{"compound": "gas-phase reaction CoCp2 + H2O → CoCp(OH) + CpH", "method": "transition-state theory on PBE0-D3(BJ)", "remark": "not checked against measurements; a ground state's spin is unsure; the products need a change of spin; the barrier from the reactants' complex may be much higher", "log10 of the rate per molecule in s⁻¹ under 100 Pa of the co-reactant (200 °C)": -9.1, "log10 of the rate per molecule in s⁻¹ under 100 Pa of the co-reactant (300 °C)": -7.0, "log10 of the rate per molecule in s⁻¹ under 100 Pa of the co-reactant (400 °C)": -5.5}
{"compound": "amorphous In-Ga-Zn-O (In:Ga:Zn = 2:2:1)", "system": "O atom (bonded to 2 In and 2 Zn at 2.02 to 2.19 Å), melt-quench model no. 8, without defects", "method": "DFT (r2SCAN)", "remark": "such values missed their lab check; a learned potential made the glass", "quadrupole coupling C_Q of ¹⁷O [MHz]": 1.39, "field-gradient asymmetry η": 0.66}
{"compound": "amorphous Si3N4 with 4.3 NH2 and 4.3 NH per nm², carrying the product of Mo(C6H6)2 → Mo(C6H6)* + C6H6", "system": "reaction Mo(C6H6)* + H2 → MoH(C6H6)* + H* (with that H on an atom that held the fragment, with further changes of bonds), 1.16 nm² surface unit cell", "method": "r2SCAN+rVV10", "remark": "one patch of a glass that a learned potential made; the precursor's own reaction is doubtful; the slab has a lower form", "H-N distance at the transition state (a bond that the reaction forms) [Å]": 1.23, "Mo-H distance at the transition state (a bond that the reaction forms) [Å]": 1.76, "H-H distance at the transition state (a bond that the reaction breaks) [Å]": 1.24, "lower bound on the transition state's imaginary frequency [cm-1]": 965, "zero-point correction to the transition-state energy (relative to the separated reactants) [eV]": 0.05}
{"compound": "Cu (fcc) sigma-9 (221)[1-10] symmetric tilt boundary containing F", "system": "on the Cu site under the strongest compression, 1 solute/0.77 nm²", "method": "DFT (r2SCAN)", "remark": "this method missed its lab check", "segregation energy from a substitutional site in bulk Cu (negative if bound) [eV]": -0.03}
{"compound": "gas-phase reaction Y(MeCp)3 → Y(MeCp)2 + MeCp", "method": "a collision-limit estimate on ωB97M-V//PBE0-D3(BJ)", "remark": "not checked against measurements", "log10 of an upper bound on the high-pressure rate constant in s⁻¹ (200 °C)": -22.9, "log10 of an upper bound on the high-pressure rate constant in s⁻¹ (300 °C)": -15.3, "log10 of an upper bound on the high-pressure rate constant in s⁻¹ (400 °C)": -9.9}
{"compound": "dehydrated amorphous SiO2 surface exposing strained silicon atoms and bearing 1.4 free OH groups per square nanometer", "system": "C atom (in C2H6In; bonded to 3 H and In; one of 2 alike) of reacted InMe3 (split into C2H6In (on O) and CH3 (on Si)), coverage 0.69 × 10¹⁴ cm⁻²", "method": "r2SCAN ΔSCF on r2SCAN+rVV10 geometries", "remark": "its lab check passed, but had no case like this; one small patch, and a learned potential made the glass; the surface is metastable, as it has a lower form; other products may be lower", "core-level C 1s binding energy (from the vacuum level of the adsorbate-free surface, calibrated to one measured line) [eV]": 289.69}
{"compound": "gaseous Ga(SiCl3)Cl2", "system": "name: dichloro(trichlorosilyl)gallium", "method": "PBE0-D3(BJ)//ωB97X-D3(BJ)", "remark": "not checked against measurements", "vertical ionization energy [eV]": 10.28, "adiabatic ionization energy [eV]": 9.60, "vertical electron affinity [eV]": 1.02, "adiabatic electron affinity [eV]": 2.10, "anion vertical detachment energy [eV]": 3.21}
{"compound": "reaction of adsorbed Ta(NH)Br3 with adsorbed H to form adsorbed Ta(NH)Br2 and HBr on the N-terminated (10-11) surface of ε-TaN", "method": "harmonic transition-state theory on optB88-vdW//rev-vdW-DF2", "remark": "the same calculation in rev-vdW-DF2 missed its lab check on barriers; the path may rise further; only an estimate, as no saddle converged", "log10 of the forward rate constant in s⁻¹ (200 °C, per site at unit coverages)": -31.3, "log10 of the forward rate constant in s⁻¹ (300 °C, per site at unit coverages)": -23.1, "log10 of the forward rate constant in s⁻¹ (400 °C, per site at unit coverages)": -17.2, "log10 of the backward rate constant in s⁻¹ (300 °C, per site at unit coverages)": -10.1}
{"compound": "the reaction Rh(cod)Cp(g) + 1/2 CH3OH(g) → Rh(s) + cod(g) + CpH(g) + 1/2 HCHO(g)", "system": "cod: 1,5-cyclooctadiene", "method": "CCSD(T) with measured sublimation enthalpies", "reaction enthalpy at 298 K [eV]": 0.83}
{"compound": "second intermediate in the aqueous cleavage of the B-N bond of B(OH)2-NHB(NH2)2 (a cluster model of boron nitride) by H3PO4", "system": "3 further explicit waters, etchant at 1 mol/L, associative path; at this point: adduct", "method": "ωB97M-V/SMD//B3LYP-D4", "B-N Wiberg bond order (bond to the leaving group)": 0.58, "intrinsic atomic orbital charge on the central B [e]": 0.87, "intrinsic atomic orbital charge on the leaving N [e]": -0.74}
{"compound": "cubic Y2O3", "space_group": "Ia-3, cubic", "system": "F_O defect, lowest-energy configuration for each charge state", "method": "DD-r2SCAN", "remark": "not checked against measurements", "transition level above valence band (+1/-1) [eV]": 5.84, "pressure coefficient of the transition level's height above the valence band (+1/-1) [meV/GPa]": 16, "pressure coefficient of the transition level's depth below the conduction band (+1/-1) [meV/GPa]": 13}
{"compound": "orthorhombic CdPtCa", "space_group": "Pnma, orthorhombic", "system": "r²SCAN geometry, b < a < c setting", "method": "HSE06 + Boltzmann transport with a constant mean free path", "remark": "not checked against measurements", "transverse orbital magnetoresistance Δρ/ρ (averaged over three axes, with field times mean free path at 100 T nm) [%]": 2.9, "transverse orbital magnetoresistance Δρ/ρ (averaged over three axes, with field times mean free path at 1000 T nm) [%]": 54, "longitudinal orbital magnetoresistance Δρ/ρ (averaged over three axes, with field times mean free path at 100 T nm) [%]": 1.4, "longitudinal orbital magnetoresistance Δρ/ρ (averaged over three axes, with field times mean free path at 1000 T nm) [%]": 21}
{"compound": "aqueous cleavage of the Si-O bond of Si(OH)-O at a corner of the cage Si4O6, whose other corners bear H (a cluster model of SiO2) by HF", "system": "associative pathway, 3 additional explicit waters, etchant concentration 1 mol/L", "method": "PBE0-D3(BJ)/SMD//B3LYP-D4", "remark": "this method missed its lab check; the change with temperature is unreliable", "log10 of the Eyring rate per bond in s⁻¹ (80 °C, 1 mol/L of etchant)": 4.8}
{"compound": "amorphous InGaZnO4 with 6.9×10¹⁴ OH/cm²", "system": "reaction O-H* + O-AlEt2* → (O)2AlEt* + C2H6 (later ligand exchange; following O-H* + AlEt3 → O-AlEt2* + C2H6; the grafted Al is bonded to one O and one OH of the surface), surface cell area 1.16 nm²", "method": "r2SCAN+rVV10", "remark": "not checked against measurements; one patch of a glass that a learned potential made; other bonds change too", "reaction energy (to the separated products) [eV]": 1.10}
{"compound": "diamond cubic Si", "space_group": "Fd-3m, cubic", "system": "S_Si-Cl_i, net spin moment: 0 μB for charge +1, 1 μB for charge 0", "method": "DFT (r2SCAN)", "remark": "it has rearranged away from the named sites; one vibration describes it poorly; from an extrapolated curve; such values missed their lab check", "Huang Rhys factor (charge 0, from the geometry of charge +1)": 17}
{"compound": "the hcp Ru(0001) / Nb-terminated A15 Nb3Al(001) junction", "system": "listed from the bottom up, matched at 17:4 surface cells, strained by up to 1.6%, each crystal's close-packed rows turned from the last one's by 7°", "method": "LAK + Landauer transport", "remark": "the same calculation in r2SCAN missed its lab check on sharp joins of pure metals; an idealized interface; may not be converged", "specific resistance [fΩ m²]": 1.60, "mean electron reflection probability (incident from the lower Ru) [%]": 76.9, "mean electron reflection probability (incident from the upper Nb3Al) [%]": 49.0, "Landauer conductance per area [×10¹⁵ S/m²]": 0.3928}
{"compound": "gas-phase reaction CoCp(CO) + cyclo[NHSiH2NHSiH2] → CoH(cyclo[NSiH2NHSiH2])Cp(CO)", "system": "second reactant: a molecular model of a silazane ring of two Si; surface modeled: silicon nitride", "method": "ωB97M-V//ωB97X-D3(BJ)", "remark": "not checked against measurements; a structure keeps a stray imaginary mode", "reaction enthalpy at 298 K [kJ/mol]": 42.0, "Gibbs energy of reaction at 100 °C and 1 bar [kJ/mol]": 111.8, "Gibbs energy of reaction at 200 °C and 1 bar [kJ/mol]": 131.4, "Gibbs energy of reaction at 300 °C and 1 bar [kJ/mol]": 151.0, "Gibbs energy of reaction at 400 °C and 1 bar [kJ/mol]": 170.6}
{"compound": "gaseous OsCl⁻", "system": "quintet, anion of: osmium monochloride", "method": "PBE0-D3(BJ)//ωB97X-D3(BJ)", "remark": "the triplet is spin-contaminated, so the true gap may differ much", "electronic energy of the triplet relative to the quintet [eV]": 0.66}
{"compound": "SnSe2 bilayer with antiparallel layers shifting laterally from AbC AcB to AbC BaC stacking order", "system": "under +4% biaxial strain, stacking listed bottom to top, anions in uppercase", "method": "DFT (LDA)", "remark": "not checked against measurements", "energy of a shear domain wall (Frenkel-Kontorova model) [eV/nm]": 0.929, "energy of a tensile domain wall (Frenkel-Kontorova model) [eV/nm]": 1.467, "width of a tensile domain wall (Frenkel-Kontorova model) [nm]": 3.31}
{"compound": "gaseous Ru(dmamp)2", "system": "dmamp: 1-dimethylamino-2-methyl-2-propoxo", "method": "PBE0-D3(BJ)", "energy of the broken-symmetry singlet relative to the triplet [kJ/mol]": 12.1}
{"compound": "bcc Mo(110)–hcp Re(0001)–bcc Mo(110) double-interface system (Re thickness: 4 atomic layers)", "system": "bottom-up layer order, 14:15:14 surface meshes in the common cell, largest strain 0.9%, in-plane misorientation of close-packed rows 11° between layers 1 and 2 and 11° between layers 2 and 3", "method": "r2SCAN + Landauer transport", "remark": "this method missed its lab check on sharp joins of pure metals; an idealized interface", "specific resistance [fΩ m²]": 1.31, "mean electron reflection probability [%]": 60.3, "Landauer conductance per area [×10¹⁵ S/m²]": 0.4603}
{"compound": "t-ZrO2 (space group P42/nmc) co-doped with 6.25% Y and 3.12% Ce on cation sites plus 1.56% compensating V_O per O site", "system": "cell and ions relaxed to zero stress, single Zr29Y2CeO63 SQS cell", "method": "DFT (LDA)", "remark": "not checked against measurements", "mean optical permittivity": 5.58}
{"compound": "scission of SiCl2* into SiCl* and Cl* on the (100) face of the δ phase of Ni2Si terminated by Ni (axes b < a < c)", "method": "optB88-vdW//rev-vdW-DF2", "remark": "not checked against measurements", "reaction energy (each species adsorbed separately) [eV]": -0.16}
{"compound": "the gas-phase dissociative ionization e⁻ + SnBrI3 → SnI3⁺ + Br + 2 e⁻", "method": "B2GP-PLYP-D3(BJ)//ωB97X-D3(BJ)", "remark": "not checked against measurements", "thermochemical threshold energy at 0 K [eV]": 10.48}